the Cu-Al-Sn compound Cu6AlSn (Pmm2) was studied in optB88-vdW, where its theoretical band gap equals 0.00 eV. magnesium cadmium oxide (MgCd4O5) (I-4m2) was studied in r2SCAN, where its theoretical band gap equals 0.47 eV. Within LDA, hafnium vanadium sulfide (Hf3V2S10) (P-3m1) (on the lattice of Hf3V2Se10) is found to have a theoretical band gap of 0.00 eV. SiGe (Cm) was studied in GFN1-xTB (tight binding), where its theoretical band gap equals 0.19 eV. In the lab, Si0.5Ge0.5 (alloy, amorphous) shows an optical gap of 1.45 eV (film, hydrogenated a-Si,Ge:H, about 50 at.% Ge, glow discharge, Tauc plot). Within HSE06@PBE, Cd3Be3SSe5 (P3m1) is found to have a theoretical band gap of 1.77 eV. Within HSE06@PBE, ellisite (Tl3AsS3) is found to have a theoretical band gap of 1.61 eV. Within r2SCAN+rVV10, Ge4C (C2/m) is found to have a theoretical band gap of 0.00 eV. Within HSE06@PBE, Al2PAs (P-4m2) (on the lattice of Ga2PAs) is found to have a theoretical band gap of 1.89 eV. Mo2SSe3 (P3m1) was studied in LDA, where its theoretical band gap equals 0.00 eV. TiO2(B) (C2/m) (+1.2% biaxial strain in the (010) plane) was studied in GFN1-xTB (tight binding), where its theoretical band gap equals 2.08 eV. Measurements on TiO2 (TiO2 (B), C2/m) find a band gap of 3.0 eV (n-type). β-gallium nitride was studied in GW (G₀W₀@PBE), where its theoretical band gap equals 2.60 eV. In the lab, GaN (F-43m) shows a band gap of 3.3 eV (zincblende, 0 K, direct). BaNb2Bi2O11 (R-3m) (on the lattice of BaNb2V2O11) was studied in PBE, where its theoretical band gap equals 1.16 eV. MgSn5O6 (P4mm) was studied in HSE06@PBE, where its theoretical band gap equals 0.95 eV. Within LDA, Sr2ZrRuO6 (P4/mbm) (+1% uniaxial strain along [110]) is found to have a theoretical band gap of 0.00 eV. Within HSE06@PBE, magnesium cadmium selenide (MgCdSe2) (R3m) is found to have a theoretical band gap of 2.05 eV. the Ca-Zr-Pd-Bi compound CaZrPd4Bi2 (R-3m) (at 8 GPa) was studied in LDA, where its theoretical band gap equals 0.00 eV. Within r2SCAN, MnRhB2P2 (Pm) is found to have a theoretical band gap of 0.00 eV. Within PBEsol, cesium hexachloropalladate(IV) (Fm-3m) is found to have a theoretical band gap of 1.40 eV. hafnium zirconium oxide (HfZr3O8) (P-4m2) (-0.75% biaxial strain in the (001) plane) was studied in HSE06@PBE, where its theoretical band gap equals 6.20 eV. Within rSCAN, yttrium scandium aluminum nitride (YSc4AlN6) (Cm) is found to have a theoretical band gap of 0.53 eV. Ta3Nb3Br16 (Cm) (+1% biaxial strain in the (001) plane, other dimensions held) was studied in rev-vdW-DF2 (remark: doubtful: the gap is so narrow that the bands may be crossed or inverted), where its theoretical band gap equals 0.06 eV. Within HSE06@PBE, barium zirconium hafnium oxide (Ba3ZrHf2O9) (P4/mmm) is found to have a theoretical band gap of 5.26 eV. magnesium copper oxide (MgCu3O4) (P-43m) was studied in vdW-DF-cx, where its theoretical band gap equals 0.00 eV. Ga8P7Sb (Cm) (+1.5% uniaxial strain along [010]) was studied in HSE06@PBE, where its theoretical band gap equals 0.97 eV. Within HSE06, a free-standing 2D crystal of aluminum nitride is found to have a theoretical band gap of 4.03 eV. geikielite (magnesium titanate) (at 3 GPa) was studied in PBE0, where its theoretical band gap equals 6.04 eV. As measured, MgTiO3 (R-3) at ambient pressure has a band gap of 3.7 eV (298 K). Within GW (G₀W₀@PBE), gold aluminum chloride (AuAlCl4) (C2/m) (at 4 GPa) is found to have a theoretical band gap of 3.18 eV. Within LDA, TaMoS2Se2 (P-6m2) (+3% biaxial strain in the (0001) plane, other dimensions held) is found to have a theoretical band gap of 0.00 eV. Within B3LYP, SnO2 (Fd-3m) is found to have a theoretical band gap of 3.16 eV. Experimentally, SnO2 (phase not stated) has a band gap of 3.5 eV (before swift heavy ion irradiation). Within LDA, the Co-Cu compound CoCu2 (I4/mmm) is found to have a theoretical band gap of 0.00 eV. Within LAK, magnesium zinc telluride (MgZnTe2) (P3m1) (+4.5% biaxial strain in the (11-20) plane) is found to have a theoretical band gap of 1.47 eV. Within LDA, calcium lead selenide (CaPbSe2) (R-3m) is found to have a theoretical band gap of 1.38 eV.